DFT-LDA predicts that Cl substituting for Se (next to 1 Mn and 2 P) in MnPSe4 (C2/m) (1 in 24) has a density of states within about 0.4 eV of the Fermi level of 0.347 states/eV per atom, a spin polarisation near the Fermi level of 19.09 %, a net spin moment of the cell of 13.74 μB and a largest spin moment on one atom of 3.142 μB.
HSE06 hybrid DFT predicts that copper-site cadmium in Au4CuSn3 (P-6m2) (1 out of 4) has a density of states within about 0.4 eV of the Fermi level of 0.338 states/eV per atom.
HSE06 hybrid DFT predicts that beryllium at a substitutional site (12-fold site) in chromium (Pm-3n) (1 out of 32) has a density of states within about 0.4 eV of the Fermi level of 0.463 states/eV per atom.
HSE06 hybrid DFT predicts that a neutral nickel monovacancy (site 3 of 3) in Ni7B3 (P63mc) (cell size N_atoms = 40) has a density of states within about 0.4 eV of the Fermi level of 0.329 states/eV per atom.